a wurtzite-type GaN(0001) capacitor with O-terminated IrO2(101) electrodes at zero bias (8-cation-layer single-domain film, rutile-type IrO2 coherently strained to it) was studied in PBEsol on r2SCAN+rVV10 geometries (remark: not checked against measurements; the electrode is strained by up to 5.6%; an interface reacted), where its out-of-plane electric field in the film (negative when opposite to the polarization) equals 3.3 MV/cm.

Within transition-state theory on r2SCAN+rVV10, tetrakis(dimethylamido)molybdenum adsorbed on a full inhibitor layer of bis(dimethylamino)dimethylsilane (bound by SiMe2(NMe2)2 + H* → SiC4H12N* + C2H7N; 1.8 per nm²), less one molecule per cell, on amorphous Al2O3 with 7.2 OH per nm² (1.11 nm² cell) (remark: not checked against measurements; its electronic state is in doubt; one patch of a glass that a learned potential made; the slab has a lower form; with estimated vibrations) is found to have an Ea(molecular desorption, 250 °C) in the Arrhenius rate law of 1.43 eV, a log₁₀ of the Arrhenius prefactor for desorption of the intact molecule, in s⁻¹, at 250 °C of 23.1, a log10 of the molecular desorption rate constant in s⁻¹ at 150 °C of 6.1, a log10 of the molecular desorption rate constant in s⁻¹ at 250 °C of 9.3 and a log10 of the molecular desorption rate constant in s⁻¹ at 350 °C of 11.5.

SrPdCd2 (Cmcm) (r2SCAN structure, axes a < c < b) was studied in r2SCAN+SOC, where its product of bulk resistivity and electron mean free path for current along a, with constant mean free path equals 14.3 ×10⁻¹⁶ Ω m², its ρλ along the b axis at constant λ equals 25.7 ×10⁻¹⁶ Ω m², its (ρ₀λ)_c, constant mean free path equals 12.4 ×10⁻¹⁶ Ω m² and its ρλ (constant λ, from direction-averaged σ) equals 15.8 ×10⁻¹⁶ Ω m².

The band of the Si-H stretch of SiH bonded to Si (one mode per cell) at the reacting site after the step SiH2CH3* → SiH* + CH4(g) (at two bonded surface atoms (Si-SiH2CH3 and Si-H)) on otherwise H-passivated (110) surface of Si (1.3 nm² supercell) was studied in DFT (PBEsol) (remark: the product may have lower forms), where its mean internuclear distance r of the bonds taking part in the stretch equals 1.543 Å.